- uncovered W(100) substrate, one impact of a neutral 15 eV He atom, normal incidence, impact parameters 1.41 and 1.74 Å to two top-layer W atoms, slab at 0 K, depth measured from the topmost host atom, positive inward: r2SCAN molecular dynamics (remark: one trajectory, not a mean) potential energy gained by the system at time 84.8 fs 1.24 eV
- Si(111) with singly terminated top-layer atoms (0.9 per nm² carrying Cl instead of H, any others keeping H), recoil ejection of Cl from the surface, 4.894 eV Cl recoil perpendicular to and away from the surface, outermost site, 1 Cl–Si surface bond, cell area 1.15 nm², 0 K, one run: r2SCAN molecular dynamics potential energy gained by the system at time 10.29 fs 0.92 eV, potential energy gained by the system at time 22.83 fs 2.10 eV, potential energy gained by the system at time 38.23 fs 3.06 eV, potential energy gained by the system at time 55.83 fs 3.72 eV, potential energy gained by the system at time 80.03 fs 4.04 eV
- F/Cu(111) at a coverage of 1.5 atoms/nm², recoil ejection of CuF from the surface, kick along the outward normal to the group CuF as a whole with ligands that it shared with its neighbours, which has 9 Cu-Cu and 2 F-Cu bonds to the surface and whose Cu lies 1.40 Å below the highest atom, 0.66 nm² cell at 0 K, one trajectory after a recoil of 5.423 eV: r2SCAN molecular dynamics (remark: may be off, as the trajectory didn't conserve energy well) potential energy gained by the system at time 15.36 fs 0.64 eV, potential energy gained by the system at time 30.81 fs 1.28 eV, potential energy gained by the system at time 47.17 fs 2.16 eV, potential energy gained by the system at time 66.33 fs 2.93 eV, potential energy gained by the system at time 89.22 fs 3.77 eV, potential energy gained by the system at time 115.37 fs 4.28 eV
- rearranged form of amorphous SiO2 with F, one impact of a neutral 15 eV Ar atom, incident along the normal, aimed at a point 0.1 Å from the middle of the widest gap between the top atoms, on a line that passes 1.84 Å from F 0.5 Å below the top and 1.56 Å from O 1.2 Å below the top, slab at 0 K, depths below the host's highest atom, negative above it: r2SCAN molecular dynamics (remark: the total energy wasn't well conserved; one trajectory, not a mean; a learned potential made the glass) potential energy gained by the system at time 1.3 fs -0.02 eV, potential energy gained by the system at time 8.9 fs 0.07 eV, potential energy gained by the system at time 16.6 fs 0.75 eV, potential energy gained by the system at time 24.7 fs 2.72 eV, potential energy gained by the system at time 33.7 fs 3.30 eV, potential energy gained by the system at time 43.4 fs 2.61 eV
- uncovered Pt(111) substrate, one impact of a neutral 6.8 eV Xe atom, 30° off normal, 0 K slab, initial line of flight 1.73 and 1.21 Å from two Pt atoms of the top layer, depth z positive into the slab from the outermost host atom: r2SCAN molecular dynamics (remark: one trajectory, not a mean) potential energy gained by the system at time 383.4 fs 1.12 eV
- graphite(0001), one impact of a neutral 14 eV Ar atom, incident at 45° from the normal, on a line that passes 1.47 Å from C at the top and 0.92 Å from C at the top, slab at 0 K, depths below the host's highest atom, negative above it: r2SCAN molecular dynamics (remark: one trajectory, not a mean) potential energy gained by the system at time 1.3 fs -0.03 eV, potential energy gained by the system at time 9.2 fs 0.05 eV, potential energy gained by the system at time 17.2 fs 0.52 eV, potential energy gained by the system at time 25.4 fs 2.28 eV, potential energy gained by the system at time 34.8 fs 4.72 eV, potential energy gained by the system at time 46.1 fs 4.64 eV
- aminated monoclinic HfO2(001), with 3.8 bridging NH2 and 3.8 bridging OH per nm², recoil ejection of NH2 from the surface, one run with NH2 recoiling as a unit at an initial 5.858 eV along the outward normal, bound to the surface by 2 N–Hf bonds, its N starting 0.82 Å below the uppermost atom, 1.06 nm² supercell at 0 K: r2SCAN molecular dynamics potential energy gained by the system at time 6.54 fs 1.04 eV, potential energy gained by the system at time 13.57 fs 2.48 eV, potential energy gained by the system at time 22.39 fs 3.60 eV, potential energy gained by the system at time 34.17 fs 4.30 eV, potential energy gained by the system at time 50.67 fs 4.67 eV, potential energy gained by the system at time 70.17 fs 4.99 eV